Relaxed structures from a DFT study of Mn on In's site at the In core of the Lomer edge dislocation in InP (F-43m)

They can include metastable forms and reference structures, such as a clean host or a free molecule. Learned potentials proposed many of the starting structures, and made any amorphous part.

The defect in the dipole's cell (In279MnP280, charge -1, net moment 5 μB), relaxed in r2SCAN:
560
Lattice="20.6708 -20.9767 -2.0937 20.6722 20.9767 2.0832 0 0 16.707" pbc="T T T"
In 20.709 -18.818 -0.054
P 22.854 -17.274 -0.009
P 18.746 -17.233 -0.013
In 21.26 -12.784 -0.009
In 25.394 -12.814 -0.009
In 17.209 -12.655 -0.008
In 13.132 -12.449 -0.005
P 27.553 -11.353 -0.008
P 23.345 -11.268 -0.008
P 19.283 -11.206 -0.007
P 11.023 -11.096 -0.003
P 15.234 -11.103 -0.006
In 8.945 -6.914 -0.001
In 13.092 -6.918 -0.006
In 17.185 -6.833 -0.008
In 21.199 -6.744 -0.007
In 25.357 -6.74 -0.007
In 29.586 -6.654 -0.008
In 33.811 -6.651 -0.009
P 11.021 -5.539 -0.003
P 6.928 -5.434 0.004
P 15.108 -5.433 -0.011
P 19.124 -5.23 -0.007
P 23.237 -5.229 -0.006
P 27.416 -5.178 -0.007
P 35.973 -5.176 -0.01
P 31.695 -5.063 -0.008
In 9.635 -1.23 -0.002
In 12.376 -1.219 -0.005
Mn 1.615 -0.774 -0.001
In 5.667 -0.813 0
In 16.315 -0.848 -0.006
In 20.475 -0.769 -0.006
In 24.687 -0.737 -0.006
In 38.755 -0.724 -0.012
In 28.971 -0.648 -0.007
In 34.438 -0.647 -0.01
In 4.212 2.164 2.049
P 20.224 -20.216 2.074
In 19.007 -15.761 2.071
In 23.118 -15.802 2.071
P 21.11 -14.257 2.08
P 25.276 -14.319 2.08
P 17.123 -14.091 2.08
In 19.294 -9.759 2.081
In 23.362 -9.766 2.08
In 27.548 -9.803 2.081
In 11.02 -9.69 2.085
In 15.218 -9.697 2.082
P 8.92 -8.323 2.087
P 13.123 -8.326 2.083
P 17.271 -8.255 2.08
P 25.451 -8.26 2.081
P 21.313 -8.223 2.081
P 29.621 -8.21 2.081
In 11.017 -4.13 2.085
In 7.042 -4.008 2.089
In 14.972 -4.014 2.077
In 18.894 -3.766 2.081
In 23.015 -3.742 2.082
In 27.265 -3.664 2.081
In 36.141 -3.659 2.078
In 31.704 -3.51 2.079
P 9.064 -2.586 2.087
P 12.964 -2.574 2.082
P 5.235 -2.279 2.081
P 16.786 -2.281 2.082
P 20.88 -2.224 2.083
P 25.047 -2.21 2.082
P 38.346 -2.21 2.07
P 29.366 -2.118 2.081
P 34.028 -2.118 2.077
In 8.494 2.003 2.083
In 13.539 2.008 2.082
In 17.834 2.179 2.084
In 22.014 2.211 2.083
In 26.106 2.25 2.083
In 37.294 2.243 2.07
In 29.921 2.759 2.081
In 33.474 2.754 2.077
P 11.026 3.205 2.085
P 6.46 3.613 2.086
P 15.588 3.609 2.085
P 19.857 3.714 2.084
P 23.988 3.765 2.083
P 27.812 4.071 2.082
P 35.583 4.064 2.077
P 31.698 4.47 2.08
In 8.946 8.005 2.086
In 13.103 8.008 2.085
In 17.322 8.173 2.084
In 21.455 8.204 2.083
In 25.508 8.333 2.083
In 29.584 8.531 2.081
P 11.023 9.604 2.086
P 15.163 9.627 2.085
P 19.37 9.713 2.084
P 23.433 9.776 2.083
P 27.484 9.88 2.083
In 21.508 14.25 2.083
In 25.514 14.157 2.085
In 17.371 14.25 2.084
P 19.476 15.765 2.083
P 23.581 15.756 2.082
In 1.546 -0.803 4.128
P 21.803 18.812 4.081
In 20.698 -18.779 4.16
P 22.851 -17.266 4.168
P 18.728 -17.216 4.167
In 21.26 -12.783 4.168
In 25.392 -12.813 4.168
In 17.209 -12.655 4.167
In 13.132 -12.449 4.172
P 27.552 -11.354 4.169
P 23.344 -11.267 4.169
P 19.282 -11.206 4.169
P 11.023 -11.096 4.174
P 15.234 -11.103 4.17
In 8.944 -6.914 4.175
In 13.092 -6.919 4.171
In 17.185 -6.833 4.169
In 21.199 -6.744 4.17
In 25.357 -6.74 4.169
In 29.585 -6.654 4.169
In 33.809 -6.653 4.168
P 11.021 -5.539 4.173
P 6.927 -5.432 4.178
P 15.108 -5.434 4.166
P 19.124 -5.23 4.17
P 23.236 -5.229 4.17
P 27.415 -5.178 4.169
P 35.972 -5.177 4.165
P 31.694 -5.063 4.168
In 9.637 -1.231 4.173
In 12.378 -1.221 4.171
In 5.696 -0.847 4.166
In 16.315 -0.848 4.17
In 20.475 -0.769 4.171
In 24.687 -0.737 4.171
In 38.706 -0.742 4.157
In 28.97 -0.649 4.169
In 34.427 -0.649 4.165
P 7.922 0.612 4.173
P 14.106 0.614 4.17
P 3.729 0.736 4.158
P 18.29 0.733 4.172
P 22.485 0.765 4.171
P 26.701 0.826 4.171
P 36.688 0.824 4.163
P 30.578 1.376 4.169
P 32.811 1.373 4.167
In 11.023 4.799 4.173
In 6.652 5.098 4.173
In 15.392 5.101 4.173
In 19.594 5.191 4.172
In 23.715 5.233 4.172
In 27.698 5.508 4.17
In 35.694 5.501 4.164
In 31.696 5.826 4.168
P 8.921 6.441 4.175
P 13.126 6.441 4.174
P 17.437 6.662 4.173
P 21.606 6.725 4.172
P 25.599 6.896 4.171
P 29.59 7.136 4.17
P 33.802 7.133 4.167
In 11.025 11.167 4.174
In 15.172 11.18 4.172
In 19.354 11.22 4.172
In 23.416 11.227 4.171
In 27.494 11.287 4.171
P 17.264 12.721 4.17
P 25.441 12.726 4.171
P 13.095 12.768 4.173
P 21.399 12.76 4.17
In 19.735 17.259 4.176
In 23.762 17.253 4.159
In 4.195 2.164 6.249
P 23.58 15.758 6.247
P 20.223 -20.213 6.257
In 19.001 -15.753 6.257
In 23.118 -15.797 6.258
P 21.108 -14.255 6.258
P 25.275 -14.318 6.257
P 17.118 -14.086 6.258
In 19.294 -9.76 6.258
In 23.361 -9.766 6.258
In 27.547 -9.803 6.258
In 11.019 -9.69 6.262
In 15.218 -9.699 6.259
P 8.92 -8.322 6.264
P 13.123 -8.327 6.26
P 17.271 -8.256 6.257
P 25.45 -8.26 6.258
P 21.312 -8.223 6.258
P 29.621 -8.21 6.257
In 11.019 -4.13 6.261
In 7.052 -4.015 6.268
In 14.973 -4.015 6.254
In 18.894 -3.766 6.258
In 23.015 -3.742 6.259
In 27.264 -3.665 6.258
In 36.13 -3.665 6.254
In 31.7 -3.512 6.256
P 9.067 -2.584 6.263
P 12.966 -2.574 6.259
P 5.243 -2.281 6.262
P 16.786 -2.281 6.258
P 20.88 -2.224 6.259
P 25.047 -2.21 6.259
P 38.338 -2.21 6.252
P 29.366 -2.118 6.258
P 34.024 -2.118 6.255
In 8.488 1.999 6.261
In 13.537 2.006 6.259
In 17.833 2.179 6.261
In 22.014 2.211 6.26
In 26.105 2.25 6.259
In 37.285 2.245 6.251
In 29.919 2.759 6.258
In 33.471 2.756 6.255
P 11.02 3.203 6.262
P 6.447 3.605 6.26
P 15.586 3.608 6.262
P 19.857 3.714 6.26
P 23.988 3.765 6.26
P 27.811 4.071 6.259
P 35.578 4.068 6.254
P 31.695 4.472 6.257
In 8.944 8.004 6.263
In 13.102 8.007 6.262
In 17.321 8.172 6.261
In 21.455 8.203 6.26
In 25.508 8.332 6.259
In 29.584 8.531 6.258
P 11.022 9.604 6.263
P 15.162 9.626 6.261
P 19.369 9.712 6.26
P 23.433 9.775 6.259
P 27.484 9.88 6.259
In 17.363 14.241 6.26
In 21.511 14.242 6.259
In 25.516 14.156 6.256
P 19.473 15.751 6.255
P 22.851 -17.266 8.348
P 18.728 -17.216 8.347
In 21.26 -12.783 8.348
In 25.392 -12.813 8.347
In 17.209 -12.655 8.35
In 13.131 -12.449 8.35
P 27.551 -11.354 8.346
P 23.344 -11.267 8.346
P 19.282 -11.206 8.347
P 15.234 -11.103 8.348
In 13.092 -6.919 8.348
In 17.185 -6.833 8.345
In 21.199 -6.744 8.347
In 25.357 -6.74 8.346
In 29.584 -6.655 8.346
In 33.807 -6.655 8.345
P 15.108 -5.433 8.342
P 19.124 -5.23 8.346
P 23.236 -5.229 8.347
P 27.415 -5.178 8.346
P 35.97 -5.179 8.344
P 31.694 -5.063 8.345
In 12.381 -1.223 8.348
In 16.316 -0.848 8.347
In 20.475 -0.769 8.348
In 24.687 -0.737 8.348
In 38.701 -0.742 8.342
In 28.97 -0.649 8.346
In 34.424 -0.65 8.344
P 14.106 0.615 8.347
P 18.29 0.733 8.349
P 22.485 0.765 8.348
P 26.7 0.826 8.348
P 36.686 0.825 8.342
P 30.577 1.376 8.346
P 32.811 1.374 8.344
In 15.391 5.101 8.35
In 19.593 5.191 8.349
In 23.714 5.233 8.348
In 27.698 5.508 8.347
In 35.691 5.503 8.343
In 31.694 5.827 8.345
P 17.436 6.662 8.349
P 21.606 6.725 8.349
P 25.599 6.896 8.348
P 29.589 7.137 8.347
P 33.8 7.135 8.344
In 15.169 11.177 8.35
In 19.353 11.217 8.349
In 23.419 11.225 8.348
In 27.494 11.287 8.347
P 17.263 12.717 8.348
P 25.441 12.728 8.346
P 13.094 12.767 8.35
P 21.4 12.756 8.347
In 19.7 17.233 8.345
In 23.805 17.21 8.343
P 21.825 18.757 8.34
In 20.698 -18.779 8.354
P 11.022 -11.095 8.351
In 8.945 -6.915 8.353
P 11.021 -5.539 8.35
P 6.928 -5.433 8.358
In 9.64 -1.231 8.352
In 5.707 -0.853 8.353
In 1.558 -0.777 8.351
P 7.924 0.611 8.353
P 3.74 0.734 8.351
In 11.02 4.798 8.35
In 6.646 5.092 8.351
P 8.916 6.437 8.351
P 13.123 6.44 8.35
In 11.024 11.166 8.351
P 20.224 -20.216 10.438
In 19.007 -15.762 10.444
In 23.118 -15.802 10.444
P 21.11 -14.257 10.435
P 25.275 -14.319 10.434
P 17.123 -14.091 10.438
In 19.294 -9.76 10.435
In 23.362 -9.767 10.435
In 27.548 -9.804 10.435
In 11.019 -9.69 10.439
In 15.218 -9.697 10.436
P 8.92 -8.322 10.442
P 13.122 -8.326 10.437
P 17.271 -8.255 10.434
P 25.45 -8.26 10.435
P 21.313 -8.223 10.435
P 29.621 -8.21 10.434
In 11.019 -4.13 10.439
In 7.052 -4.014 10.449
In 14.974 -4.015 10.431
In 18.894 -3.766 10.435
In 23.015 -3.742 10.436
In 27.264 -3.665 10.435
In 36.13 -3.666 10.433
In 31.7 -3.512 10.434
P 9.067 -2.583 10.441
P 12.966 -2.574 10.438
P 5.243 -2.281 10.446
P 16.786 -2.281 10.435
P 20.88 -2.224 10.436
P 25.047 -2.21 10.436
P 38.337 -2.21 10.432
P 29.366 -2.118 10.435
P 34.024 -2.118 10.433
In 8.488 1.999 10.444
In 13.537 2.006 10.437
In 17.833 2.179 10.438
In 22.014 2.211 10.437
In 26.105 2.249 10.436
In 37.285 2.244 10.434
In 29.919 2.759 10.435
In 33.471 2.756 10.433
P 11.02 3.203 10.439
P 6.447 3.605 10.441
P 15.586 3.608 10.438
P 19.857 3.714 10.437
P 23.988 3.765 10.437
P 27.811 4.071 10.436
P 35.578 4.068 10.431
P 31.695 4.472 10.434
In 8.943 8.004 10.438
In 13.101 8.006 10.438
In 17.321 8.171 10.438
In 21.455 8.203 10.437
In 25.509 8.332 10.437
In 29.583 8.532 10.435
P 11.022 9.603 10.438
P 15.161 9.625 10.438
P 19.369 9.712 10.438
P 23.434 9.775 10.437
P 27.483 9.882 10.437
In 25.521 14.147 10.438
In 17.36 14.238 10.438
In 21.511 14.236 10.436
P 19.474 15.749 10.436
P 23.584 15.748 10.436
In 4.195 2.163 10.453
P 22.853 -17.275 12.524
P 18.747 -17.234 12.527
In 21.26 -12.784 12.525
In 25.394 -12.814 12.524
In 17.209 -12.655 12.524
In 13.132 -12.449 12.526
P 27.552 -11.353 12.523
P 23.345 -11.268 12.523
P 19.283 -11.207 12.523
P 11.023 -11.096 12.527
P 15.234 -11.102 12.524
In 8.944 -6.913 12.531
In 13.091 -6.919 12.525
In 17.185 -6.833 12.522
In 21.199 -6.744 12.523
In 25.357 -6.74 12.523
In 29.585 -6.654 12.523
In 33.809 -6.653 12.522
P 11.02 -5.539 12.528
P 6.927 -5.431 12.538
P 15.108 -5.434 12.52
P 19.124 -5.23 12.523
P 23.236 -5.229 12.524
P 27.415 -5.178 12.523
P 35.971 -5.178 12.523
P 31.694 -5.063 12.523
In 9.637 -1.23 12.531
In 12.378 -1.221 12.526
In 5.696 -0.847 12.541
In 16.315 -0.848 12.524
In 20.475 -0.769 12.525
In 24.687 -0.737 12.525
In 38.705 -0.743 12.527
In 28.97 -0.649 12.524
In 34.427 -0.649 12.523
P 7.922 0.612 12.533
P 14.106 0.615 12.524
P 3.729 0.735 12.545
P 18.29 0.733 12.526
P 22.485 0.765 12.525
P 26.701 0.826 12.525
P 36.687 0.824 12.521
P 30.578 1.376 12.523
P 32.811 1.373 12.521
In 11.022 4.799 12.527
In 6.651 5.097 12.529
In 15.392 5.101 12.527
In 19.594 5.191 12.526
In 23.715 5.233 12.525
In 27.698 5.508 12.524
In 35.693 5.501 12.522
In 31.696 5.826 12.523
P 8.921 6.44 12.526
P 13.125 6.441 12.527
P 17.437 6.662 12.527
P 21.606 6.725 12.525
P 25.599 6.896 12.525
P 29.59 7.136 12.523
P 33.802 7.134 12.521
In 11.024 11.166 12.527
In 15.169 11.177 12.526
In 19.353 11.217 12.526
In 23.419 11.225 12.526
In 27.493 11.288 12.527
P 17.263 12.717 12.527
P 25.441 12.728 12.531
P 13.094 12.767 12.527
P 21.4 12.756 12.526
In 19.7 17.233 12.527
In 23.804 17.21 12.529
P 21.825 18.757 12.529
In 20.709 -18.821 12.568
In 1.545 -0.804 12.576
P 20.322 -20.319 14.611
In 19.004 -15.761 14.61
In 23.119 -15.806 14.611
P 21.11 -14.258 14.611
P 25.276 -14.32 14.611
P 17.122 -14.09 14.612
In 19.294 -9.76 14.612
In 23.362 -9.767 14.611
In 27.549 -9.803 14.611
In 11.02 -9.69 14.616
In 15.218 -9.698 14.612
P 8.92 -8.323 14.618
P 13.123 -8.326 14.613
P 17.271 -8.255 14.611
P 25.451 -8.26 14.611
P 21.313 -8.223 14.612
P 29.622 -8.21 14.611
In 11.017 -4.129 14.616
In 7.042 -4.008 14.628
In 14.972 -4.014 14.607
In 18.894 -3.766 14.612
In 23.015 -3.742 14.612
In 27.265 -3.664 14.612
In 36.14 -3.659 14.61
In 31.703 -3.51 14.611
P 9.064 -2.585 14.618
P 12.965 -2.574 14.614
P 5.235 -2.279 14.627
P 16.786 -2.281 14.612
P 20.88 -2.224 14.613
P 25.047 -2.21 14.613
P 38.345 -2.211 14.614
P 29.366 -2.118 14.612
P 34.027 -2.118 14.61
In 8.493 2.003 14.622
In 13.539 2.008 14.613
In 17.834 2.179 14.614
In 22.014 2.211 14.613
In 26.106 2.25 14.613
In 37.294 2.243 14.614
In 29.92 2.759 14.612
In 33.474 2.754 14.611
P 11.025 3.205 14.616
P 6.458 3.613 14.615
P 15.588 3.608 14.615
P 19.857 3.714 14.614
P 23.988 3.765 14.614
P 27.812 4.071 14.613
P 35.583 4.064 14.609
P 31.698 4.471 14.61
In 8.945 8.005 14.616
In 13.103 8.008 14.615
In 17.322 8.172 14.615
In 21.455 8.203 14.614
In 25.508 8.332 14.614
In 29.584 8.531 14.612
P 11.023 9.604 14.616
P 15.163 9.626 14.616
P 19.369 9.712 14.615
P 23.433 9.775 14.615
P 27.484 9.88 14.614
In 17.363 14.241 14.615
In 21.511 14.242 14.614
In 25.515 14.156 14.621
P 19.472 15.752 14.617
P 23.58 15.759 14.626
In 4.21 2.163 14.655
P 7.925 0.613 16.707
P 14.107 0.614 16.701
P 3.682 0.733 16.706
P 18.29 0.733 16.702
P 22.485 0.765 16.702
P 26.701 0.826 16.702
P 36.704 0.813 16.695
P 30.578 1.376 16.7
P 32.813 1.37 16.698
In 11.024 4.8 16.704
In 6.655 5.098 16.704
In 15.393 5.101 16.704
In 19.594 5.191 16.702
In 23.715 5.233 16.702
In 27.698 5.508 16.701
In 35.693 5.501 16.696
In 31.696 5.826 16.699
P 8.924 6.442 16.704
P 13.127 6.442 16.704
P 17.438 6.662 16.703
P 21.607 6.725 16.702
P 25.599 6.896 16.702
P 29.591 7.136 16.7
P 33.802 7.133 16.697
In 11.025 11.167 16.704
In 15.172 11.18 16.704
In 19.354 11.22 16.703
In 23.416 11.227 16.703
In 27.494 11.287 16.702
P 17.264 12.721 16.705
P 25.441 12.726 16.705
P 13.095 12.768 16.704
P 21.399 12.76 16.703
In 19.734 17.259 16.696
In 23.76 17.255 16.712
P 21.801 18.813 16.789
